ilmenite-type CuVO₃ in R3̄ by DFT-HSE06 → average volume per atom 10 Å3/atom
HfTiRh₆ in P4/mmm, neutral titanium-on-hafnium antisite defect (Ti_Hf), 32-atom cell by r²SCAN+rVV10+SOC → electronic density of states near the Fermi level (within about 0.4 eV) 0.850 states/eV per atom
silicon carbide (SiC) in Cm, (010)-oriented surface, 5.9 Å film by WC → electron affinity (EA) 4.6 eV; vs measured: SiC (phase not stated): electron affinity = 4 eV
Sc₂RuZn₄ in P4/nmm by DFT-PBEsol → E_form -0.4 eV atom⁻¹
MgRh₄Zn₃(112̄0) in R3̄m, 10.6 Å film by N12 → electronic density of states near the Fermi level (within about 0.2 eV) 0.900 states/eV per atom
Ta2WSe2Te4 in P3m1, neutral Ta-on-Te antisite (site 3 of 4), 36-atom cell by HSE03 (remark: doubtful: the cells may differ in a second way, such as a distortion that only some of them made, so their differences needn't come from the stated change) → electronic density of states near the Fermi level (within about 0.4 eV) 0.362 states/eV per atom
Y₄CSeS₂ in P2/m, boron at the sulfur position (B_S) (site 2 of 2), 1 in 8 by PET-MAD-S 1.6 (machine-learned potential) → energy of substitution 5.3 eV
Ga5As2Sb3 in Cm, neutral Ga vacancy (site 2 of 5), 30-atom cell, from the pure elements by DFT-r2SCAN → formation energy 3.1 eV
RbSc₅Te₈ in C2/m, neutral tellurium vacancy (V_Te) (site 2 of 4), 28-atom cell by DFT-PBEsol (remark: doubtful: it relaxed to a cell whose proportions differ from the given one's by over 8%) → calculated max. energy gap near EF 0.383 eV, calculated occupied-unoccupied gap 0.000 eV
LaAg3Sb2 in P-3m1, (10-10) surface, 12.0 Å film by PET-OMat-S (machine-learned potential) → surface energy σ 0.6 J/m^2
β-Ti₃Au in Pm3̄n, hafnium at the gold position (Hf_Au), 1 in 8 by HSE12s → electronic density of states near the Fermi level (within about 0.4 eV) 0.785 states/eV per atom
V4Pd4Ag3Au in C2 by WC → electronic density of states near the Fermi level (within about 0.4 eV) 0.849 states/eV per atom